{"formula": "Ca2SnGe2", "sg": "P4/mbm", "xc": "r2SCAN", "resistivity at 300 K (a) [μΩ cm]": 35, "resistivity at 300 K (c) [μΩ cm]": 53}
{"formula": "LaNi2As2", "sg": "P4/nmm", "xc": "r2SCAN", "resistivity at 300 K (a) [μΩ cm]": 42, "resistivity at 300 K (c) [μΩ cm]": 65}
{"formula": "Li4RhH4", "sg": "I4/m", "xc": "r2SCAN", "resistivity at 300 K (a) [μΩ cm]": 22, "resistivity at 300 K (c) [μΩ cm]": 9.8}
{"formula": "LaAlSi2", "sg": "P-3m1", "xc": "r2SCAN", "resistivity at 300 K (a) [μΩ cm]": 20, "resistivity at 300 K (c) [μΩ cm]": 180}
{"formula": "Ca2LaRh", "sg": "Cmcm", "xc": "r2SCAN", "resistivity at 300 K (a) [μΩ cm]": 57, "resistivity at 300 K (b) [μΩ cm]": 57, "resistivity at 300 K (c) [μΩ cm]": 77}
{"formula": "Zr6ON", "sg": "R32", "xc": "r2SCAN", "resistivity at 300 K (a) [μΩ cm]": 140, "resistivity at 300 K (c) [μΩ cm]": 170}
{"formula": "MgZr2", "sg": "R-3m", "xc": "r2SCAN", "resistivity at 300 K (a) [μΩ cm]": 42, "resistivity at 300 K (c) [μΩ cm]": 230}
{"formula": "Ta4NbW", "sg": "P4/mmm", "xc": "PBEsol + spin-orbit coupling", "resistivity at 300 K (a) [μΩ cm]": 13, "resistivity at 300 K (c) [μΩ cm]": 23}
{"formula": "CaNbO3", "sg": "Pnma", "xc": "r2SCAN", "resistivity at 300 K (a) [μΩ cm]": 20, "resistivity at 300 K (b) [μΩ cm]": 24, "resistivity at 300 K (c) [μΩ cm]": 25}
{"formula": "La10Sn4O3", "sg": "I4/mmm", "xc": "r2SCAN", "resistivity at 300 K (a) [μΩ cm]": 64, "resistivity at 300 K (c) [μΩ cm]": 240}
{"formula": "MgRhIr2", "sg": "Imm2", "xc": "r2SCAN", "resistivity at 300 K (a) [μΩ cm]": 7.2, "resistivity at 300 K (b) [μΩ cm]": 20, "resistivity at 300 K (c) [μΩ cm]": 12}
{"formula": "NdRh2P2", "sg": "P4/nmm", "xc": "r2SCAN", "resistivity at 300 K (a) [μΩ cm]": 41, "resistivity at 300 K (c) [μΩ cm]": 83}
{"formula": "Pt5InSi", "sg": "P4/mmm", "xc": "r2SCAN", "resistivity at 300 K (a) [μΩ cm]": 14, "resistivity at 300 K (c) [μΩ cm]": 19}
{"formula": "Co3Ru", "sg": "P-6m2", "xc": "PBEsol", "resistivity at 300 K (a) [μΩ cm]": 12, "resistivity at 300 K (c) [μΩ cm]": 50}
{"formula": "FeB-type zirconium monosilicide", "xc": "r2SCAN", "resistivity at 300 K (a) [μΩ cm]": 20, "resistivity at 300 K (b) [μΩ cm]": 20, "resistivity at 300 K (c) [μΩ cm]": 19, "experimental value": "resistivity = 49.4 μΩ cm (B27)"}
{"formula": "CaNiGe2", "sg": "Cmcm", "xc": "r2SCAN", "resistivity at 300 K (a) [μΩ cm]": 22, "resistivity at 300 K (b) [μΩ cm]": 33, "resistivity at 300 K (c) [μΩ cm]": 16}
{"formula": "Cu3Ti-type Cu3Sn", "xc": "PBEsol + spin-orbit coupling", "resistivity at 300 K (a) [μΩ cm]": 5.4, "resistivity at 300 K (b) [μΩ cm]": 6.2, "resistivity at 300 K (c) [μΩ cm]": 6.9, "experimental value": "Cu3Sn (phase not stated): resistivity = 8.93 μΩ cm (298 K)"}
{"formula": "HgSb2", "sg": "P-3m1", "xc": "PBEsol + spin-orbit coupling", "resistivity at 300 K (a) [μΩ cm]": 24, "resistivity at 300 K (c) [μΩ cm]": 21}
{"formula": "Zr6PtSb2", "sg": "P-62m", "xc": "r2SCAN", "resistivity at 300 K (a) [μΩ cm]": 130, "resistivity at 300 K (c) [μΩ cm]": 21}
{"formula": "V5RhSi2", "sg": "P-4m2", "xc": "r2SCAN", "resistivity at 300 K (a) [μΩ cm]": 43, "resistivity at 300 K (c) [μΩ cm]": 40}
{"formula": "GdNi2B2C (gadolinium nickel borocarbide)", "sg": "I4/mmm", "xc": "PBEsol", "resistivity at 300 K (a) [μΩ cm]": 21, "resistivity at 300 K (c) [μΩ cm]": 32}
{"formula": "LaPtSi2", "sg": "Cmcm", "xc": "PBEsol + spin-orbit coupling", "resistivity at 300 K (a) [μΩ cm]": 18, "resistivity at 300 K (b) [μΩ cm]": 47, "resistivity at 300 K (c) [μΩ cm]": 20}
{"formula": "TaB", "sg": "Cmcm", "xc": "r2SCAN", "resistivity at 300 K (a) [μΩ cm]": 12, "resistivity at 300 K (b) [μΩ cm]": 8.2, "resistivity at 300 K (c) [μΩ cm]": 7.9, "experimental value": "resistivity = 100 μΩ cm (rhombic), resistivity = 100 μΩ cm (orthorhombic, 298 K)"}
{"formula": "BaSn5", "sg": "P6/mmm", "xc": "PBEsol + spin-orbit coupling", "resistivity at 300 K (a) [μΩ cm]": 19, "resistivity at 300 K (c) [μΩ cm]": 94}